Within r2SCAN, HfPd5Zn (P4/mmm) is found to have an average Hf Bader charge of 1.87 e, an average Pd Bader charge of -0.46 e and an average Zn Bader charge of 0.42 e.
orthorhombic FeB (Cmcm) was studied in r2SCAN, where its average Fe Bader charge equals 0.54 e and its average B Bader charge equals -0.54 e.
Rb3Np3TiS8 (R-3m) was studied in r2SCAN+rVV10, where its average Rb Bader charge equals 0.81 e, its average Np Bader charge equals 1.90 e, its average Ti Bader charge equals 1.84 e and its average S Bader charge equals -1.25 e.
hexagonal TiPtIn (P-62m) was studied in r2SCAN, where its average Ti Bader charge equals 1.42 e, its average Pt Bader charge equals -1.64 e and its average In Bader charge equals 0.22 e.
tetragonal LaRu2As2 (I4/mmm) was studied in r2SCAN, where its average La Bader charge equals 1.58 e, its average Ru Bader charge equals -0.31 e and its average As Bader charge equals -0.47 e.
Within r2SCAN, Ag5TeO5 (C2/m) is found to have an average Ag Bader charge of 0.50 e, an average Te Bader charge of 3.42 e and an average O Bader charge of -1.18 e.
orthorhombic TaW2Mo (Imm2) was studied in r2SCAN, where its average Ta Bader charge equals 0.73 e, its average W Bader charge equals -0.33 e and its average Mo Bader charge equals -0.07 e.
Within r2SCAN, tetragonal HfNbNi14 (P4/mmm) is found to have an average Hf Bader charge of 1.59 e, an average Nb Bader charge of 1.27 e and an average Ni Bader charge of -0.20 e.
monoclinic RbHB2P2O9 (P2_1/c) was studied in r2SCAN, where its average Rb Bader charge equals 0.92 e, its average H Bader charge equals 0.68 e, its average B Bader charge equals 2.46 e, its average P Bader charge equals 3.90 e and its average O Bader charge equals -1.59 e.
Within r2SCAN, monoclinic Cr2Pd4Pt3 (C2/m) is found to have an average Cr Bader charge of 1.10 e, an average Pd Bader charge of -0.18 e and an average Pt Bader charge of -0.50 e.
Within r2SCAN, tetragonal La5Sc4 (I4/mmm) is found to have an average La Bader charge of -0.02 e and an average Sc Bader charge of 0.11 e.
Within r2SCAN, Sc4Zn2GaAl (R-3m) is found to have an average Sc Bader charge of 1.39 e, an average Zn Bader charge of -1.22 e, an average Ga Bader charge of -1.77 e and an average Al Bader charge of -1.34 e.
tetragonal SrRh2Sb2 (P4/nmm) was studied in r2SCAN, where its average Sr Bader charge equals 1.42 e, its average Rh Bader charge equals -0.76 e and its average Sb Bader charge equals 0.05 e.
Within r2SCAN+rVV10, In3GaBi (P21/m) is found to have an average In Bader charge of 0.16 e, an average Ga Bader charge of -0.18 e and an average Bi Bader charge of -0.30 e.
orthorhombic CrFe5Pt6 (Cmmm) was studied in r2SCAN, where its average Cr Bader charge equals 1.05 e, its average Fe Bader charge equals 0.75 e and its average Pt Bader charge equals -0.80 e.
LiBaPuS3 (Cmcm) was studied in r2SCAN, where its average Li Bader charge equals 0.87 e, its average Ba Bader charge equals 1.51 e, its average Pu Bader charge equals 1.81 e and its average S Bader charge equals -1.40 e.
monoclinic La2MgNi2Al3 (Cm) was studied in r2SCAN, where its average La Bader charge equals 1.24 e, its average Mg Bader charge equals 1.27 e, its average Ni Bader charge equals -2.60 e and its average Al Bader charge equals 0.48 e.
tetragonal LaGeSi (I-4m2) was studied in r2SCAN, where its average La Bader charge equals 1.47 e, its average Ge Bader charge equals -0.83 e and its average Si Bader charge equals -0.64 e.
orthorhombic Ti5Nb (Cmmm) was studied in r2SCAN, where its average Ti Bader charge equals 0.25 e and its average Nb Bader charge equals -1.26 e.
Within r2SCAN, La2Co3Ru (Cm) is found to have an average La Bader charge of 1.12 e, an average Co Bader charge of -0.42 e and an average Ru Bader charge of -0.98 e.
Within r2SCAN, ZrNb2Si2 (P4/mbm) is found to have an average Zr Bader charge of 1.24 e, an average Nb Bader charge of 0.64 e and an average Si Bader charge of -1.26 e.
Within r2SCAN, C14 Laves phase Na2Ba is found to have an average Ba Bader charge of -0.12 e.
Within r2SCAN+rVV10, triclinic C11H10Cl2N2NiO (P-1) is found to have an average N Bader charge of -1.28 e, an average H Bader charge of 0.10 e, an average Ni Bader charge of 1.14 e, an average C Bader charge of 0.26 e, an average O Bader charge of -1.16 e and an average Cl Bader charge of -0.65 e.
Sn5Te4Se (I4/mmm) was studied in r2SCAN+rVV10, where its average Sn Bader charge equals 0.73 e, its average Te Bader charge equals -0.68 e and its average Se Bader charge equals -0.91 e.